First-principles data

Al3N4Y in No. 8, B interstitial defect, an ordered alloy | r2SCAN with HSE06 band edges (remark: a lower state may be missing; the guest may have taken a host atom's site; an unsure finite-size correction; the host's gap may be too narrow) | transition level above valence band (+3/+1): 2.49 eV | transition level below conduction band (+3/+1): 1.22 eV
β-Ga2O3 in No. 12, Pt dopant on a Ga site, on the Ga site with 6 O neighbours at a mean 2.00 Å, net spin 0 μB at charge +1 and 1 μB at charge 0 | DD-r2SCAN | transition level above valence band (+1/0): 4.06 eV | transition level below conduction band (+1/0): 1.48 eV
cubic Dy2O3, P dopant on an O site | r2SCAN with HSE06 band edges (remark: the host's gap may be too narrow; this method missed its lab check; 4f levels left out) | transition level above valence band (+1/-1): 3.42 eV | transition level below conduction band (+1/-1): 2.03 eV
HfO4Zr in No. 2, Sb dopant on a Hf site, an ordered alloy | DFT-HSE06 (remark: the host's gap may be too narrow; this method missed its lab check) | transition level above valence band (+1/-1): 3.20 eV | transition level below conduction band (+1/-1): 2.25 eV
monolayer puckered GeS (free-standing) containing Cl_S | r2SCAN+rVV10 + SOC (remark: the same atoms are lower as another defect; such values missed their lab check) | transition level above valence band (+1/0): 0.95 eV | transition level below conduction band (+1/0): 1.00 eV | transition level relative to the vacuum level (+1/0): -4.38 eV | transition level above valence band (0/-1): 1.32 eV | transition level below conduction band (0/-1): 0.64 eV | transition level relative to the vacuum level (0/-1): -4.02 eV
V_Mo with a neighbouring H adatom in free-standing 1L 2H-MoS2 | dielectric-dependent range-separated hybrid r2SCAN (remark: such values missed their lab check) | transition level above valence band (-1/-2): 2.59 eV | transition level below conduction band (-1/-2): 0.16 eV | transition level relative to the vacuum level (-1/-2): -4.07 eV
interstitial O in amorphous InGaZnO4 of low density (4.75 g/cm³), at a site where it rests at charge 0 as a peroxide ion, with O bonded to In at 2.17 Å, In at 2.25 Å, and O bonded to Zn at 2.09 Å, In at 2.16 Å | DFT-r2SCAN (remark: a learned potential made the glass; not checked against measurements, and a related check on crystals missed; one site in one model; includes a lasting rearrangement of the glass) | transition level above valence band (0/-2): 0.73 eV
diamond cubic Si in Fd-3m, As on Si's site next to interstitial N, in its lowest form at each charge | DD-r2SCAN (remark: the pair may not be bound) | transition level above valence band (+2/0): 0.11 eV | pressure coefficient of the transition level's height above the valence band (+2/0): 7 meV/GPa | pressure coefficient of the transition level's depth below the conduction band (+2/0): -24 meV/GPa